{"compound": "tetragonal intermetallic MgHfBi", "space_group": "P4/nmm, #129", "system": "(100)-oriented surface, slab thickness = 6.5 Å", "method": "r2SCAN", "E_vac − E_F [eV]": 3.96}
{"compound": "trigonal Cr2NbMoN4 (chromium niobium molybdenum nitride)", "space_group": "P3m1, #156", "system": "(11-20)-oriented surface, slab thickness = 5.6 Å", "method": "PBEsol", "remark": "doubtful", "E_vac − E_F [eV]": 4.13}
{"compound": "tetragonal GdPdSb2 (gadolinium palladium antimonide)", "space_group": "P4/nmm, #129", "system": "(101)-oriented surface, slab thickness = 8.0 Å", "method": "r2SCAN", "E_vac − E_F [eV]": 4.47}
{"compound": "Hf6CuTe2 (hafnium copper telluride)", "system": "(10-10)-oriented film, ≈13-Å-thick layer with the outermost Hf substituted by Zr, indices in the ordered crystal's lattice basis", "method": "HSE06", "remark": "doubtful: the cells may be in different spin or electronic states, so their differences needn't come from the stated change", "E_vac − E_F [eV]": 3.39}
{"compound": "tetragonal intermetallic IrZn8", "space_group": "I4/mmm, #139", "system": "(100)-oriented surface, slab thickness = 8.1 Å", "method": "HSE06", "E_vac − E_F [eV]": 3.79}
{"compound": "monoclinic intermetallic PtNi6Zn2", "space_group": "C2/m, #12", "system": "(100)-oriented surface, slab thickness = 11.3 Å", "method": "HISS", "remark": "doubtful", "E_vac − E_F [eV]": 4.05}
{"compound": "intermetallic MgCu5", "system": "(110)-oriented film, parent-cubic {311} orientation, thickness of about 10 Å, with replacement of the outermost copper by palladium", "method": "r2SCAN", "E_vac − E_F [eV]": 4.62}
{"compound": "V5W4Ru", "space_group": "P4/mmm", "system": "(101) surface, 8.9 Å film", "method": "AM05", "E_vac − E_F [eV]": 3.23}